Computed values

We ran LAK on r2SCAN geometries on Mg-substituted BAs (F-43m, B-site dopant fraction 3.12%, dopant concentration 1.1×10²¹ cm⁻³) (neutral dopants on a regular lattice, r2SCAN cell of the dopant-free crystal, SOC off) (remark: not checked against measurements) and found that its E<sub>VBM</sub> − E<sub>F</sub> (pristine host, rigid bands, equal hole concentration) is 0.386 eV and its rigid-band DOS at E<sub>F</sub> of the host at the same p-type carrier concentration is 4.8e+21 per eV per cm³. We ran DFT (r2SCAN) on heavily doped ZnTe (F-43m) with 1.56% substitution of Te by P ([P] = 2.8×10²⁰ cm⁻³) (periodic doping, neutral charge state, lattice vectors held at pristine r2SCAN+rVV10 values, SOC off) (remark: not checked against measurements) and found that its distance of E<sub>F</sub> below the VB edge (undoped host, equal number of holes, jellium countercharge) is 0.102 eV. We ran HSE06 on r2SCAN geometries on heavily doped BP (F-43m) with 1.56% substitution of P by C ([C] = 6.7×10²⁰ cm⁻³) (neutral dopants on a regular lattice, r2SCAN cell of the dopant-free crystal, SOC off) (remark: not checked against measurements) and found that its E<sub>VBM</sub> − E<sub>F</sub> (pristine host, rigid bands, equal hole concentration) is 0.228 eV and its rigid-band DOS at E<sub>F</sub> of the host at the same p-type carrier concentration is 4.5e+21 per eV per cm³. When heavily doped GaP (F-43m) with 1.56% substitution of Ga by Be ([Be] = 3.9×10²⁰ cm⁻³) (neutral dopants on a regular lattice, r2SCAN cell of the dopant-free crystal, SOC off) is calculated with LAK on r2SCAN geometries (remark: not checked against measurements), the E<sub>VBM</sub> − E<sub>F</sub> is 0.130 eV and the depth of the Fermi level below the CBM is 2.374 eV. We ran TASK on r2SCAN+rVV10 geometries on 2H-MoTe<sub>2</sub> (space group P63/mmc) with Ta replacing 4.17% of the Mo atoms (5.4×10²⁰ cm⁻³) (layered bulk crystal, periodic neutral dopants, pristine r2SCAN+rVV10 cell, no SOC) (remark: not checked against measurements) and found that its E<sub>VBM</sub> − E<sub>F</sub> (pristine host, rigid bands, equal hole concentration) is 0.131 eV and its rigid-band DOS at E<sub>F</sub> of the host at the same p-type carrier concentration is 7.9e+21 per eV per cm³. We ran LAK on r2SCAN geometries on C-substituted AlP (F-43m, P-site dopant fraction 6.25%, dopant concentration 1.5×10²¹ cm⁻³) (neutral dopants on a regular lattice, r2SCAN cell of the dopant-free crystal, SOC off) (remark: not checked against measurements) and found that its E<sub>VBM</sub> − E<sub>F</sub> (pristine host, rigid bands, equal hole concentration) is 0.206 eV and its rigid-band DOS at E<sub>F</sub> of the host at the same p-type carrier concentration is 1.1e+22 per eV per cm³. We ran LAK on r2SCAN geometries on heavily doped BAs (F-43m) with 1.56% substitution of B by Zn ([Zn] = 5.7×10²⁰ cm⁻³) (neutral dopants on a regular lattice, r2SCAN cell of the dopant-free crystal, SOC off) (remark: not checked against measurements) and found that its distance of E<sub>F</sub> below the VB edge (undoped host, equal number of holes, jellium countercharge) is 0.249 eV. We ran TASK on r2SCAN geometries on Si<sub>3</sub>Ge (space group P-4m2) in which Tl replaces 1.04% of the Si atoms (3.8×10²⁰ cm⁻³) (chemically ordered alloy, neutral supercell dopants, site coordinated by 2 Si + 2 Ge, host r2SCAN lattice constants, mm2 site symmetry, SOC neglected) (remark: not checked against measurements; another form is close in energy, and other methods may prefer it) and found that its E<sub>VBM</sub> − E<sub>F</sub> is 0.175 eV and its depth of the Fermi level below the CBM is 0.787 eV. We ran DFT (r2SCAN) on InAlP2 (P-4m2) with Cd on 12.5% of the In sites (1.4×10²¹ cm⁻³) (ordered alloy, periodic array of neutral dopants, at the undoped r2SCAN lattice, no spin-orbit coupling) (remark: not checked against measurements) and found that its E<sub>VBM</sub> − E<sub>F</sub> (pristine host, rigid bands, equal hole concentration) is 0.297 eV and its rigid-band DOS at E<sub>F</sub> of the host at the same p-type carrier concentration is 9.4e+21 per eV per cm³. We ran DFT (r2SCAN) on InAlP<sub>2</sub> (space group P-4m2) in which Zn replaces 3.12% of the In atoms (3.4×10²⁰ cm⁻³) (non-SOC calculation, ordered alloy host at its undoped r2SCAN lattice constants, periodic neutral impurity array) (remark: not checked against measurements) and found that its E<sub>VBM</sub> − E<sub>F</sub> is 0.142 eV and its depth of the Fermi level below the CBM is 2.048 eV. When heavily doped Si (Fd-3m) with In substituting for 0.781% of the host atoms (3.9×10²⁰ cm⁻³) (neutral dopants on a regular lattice, r2SCAN cell of the dopant-free crystal, SOC off) is calculated with DFT (r2SCAN) (remark: not checked against measurements), the E<sub>VBM</sub> − E<sub>F</sub> (pristine host, rigid bands, equal hole concentration) is 0.164 eV and the rigid-band DOS at E<sub>F</sub> of the host at the same p-type carrier concentration is 3.6e+21 per eV per cm³. We ran LAK on r2SCAN geometries on Be-doped 3C-SiC (F-43m, 7.6×10²⁰ cm⁻³, 1.56% of Si sites substituted) (regular array of uncharged dopant atoms, r2SCAN-optimized cell of the undoped host, site point group 3m, spin-orbit effects omitted) (remark: not checked against measurements; another form is close in energy, and other methods may prefer it) and found that its distance of E<sub>F</sub> below the VB edge (undoped host, equal number of holes, jellium countercharge) is 0.099 eV. We ran LAK on r2SCAN geometries on heavily doped InSb (F-43m) with 1.56% substitution of Sb by C ([C] = 2.3×10²⁰ cm⁻³) (periodic doping, neutral charge state, lattice vectors held at pristine r2SCAN+rVV10 values, SOC off) (remark: not checked against measurements) and found that its E<sub>VBM</sub> − E<sub>F</sub> (pristine host, rigid bands, equal hole concentration) is 0.126 eV and its rigid-band DOS at E<sub>F</sub> of the host at the same p-type carrier concentration is 2.8e+21 per eV per cm³. We ran LAK on r2SCAN geometries on GaAlAs<sub>2</sub> (space group P-4m2) in which C replaces 3.12% of the As atoms (6.8×10²⁰ cm⁻³) (non-SOC calculation, ordered alloy host at its undoped r2SCAN lattice constants, periodic neutral impurity array) (remark: not checked against measurements) and found that its E<sub>VBM</sub> − E<sub>F</sub> is 0.176 eV and its depth of the Fermi level below the CBM is 1.946 eV. When C-substituted GaSb (F-43m, Sb-site dopant fraction 6.25%, dopant concentration 1.1×10²¹ cm⁻³) (periodic doping, neutral charge state, lattice vectors held at pristine r2SCAN+rVV10 values, SOC off) is calculated with DFT (r2SCAN) (remark: not checked against measurements), the E<sub>VBM</sub> − E<sub>F</sub> (pristine host, rigid bands, equal hole concentration) is 0.388 eV and the rigid-band DOS at E<sub>F</sub> of the host at the same p-type carrier concentration is 4.8e+21 per eV per cm³. We ran LAK on r2SCAN geometries on InAlP<sub>2</sub>:Mg (P-4m2, 12.5% of Al sites, [Mg] = 1.4×10²¹ cm⁻³) (non-SOC calculation, ordered alloy host at its undoped r2SCAN lattice constants, periodic neutral impurity array) (remark: not checked against measurements) and found that its E<sub>VBM</sub> − E<sub>F</sub> is 0.240 eV and its depth of the Fermi level below the CBM is 2.578 eV.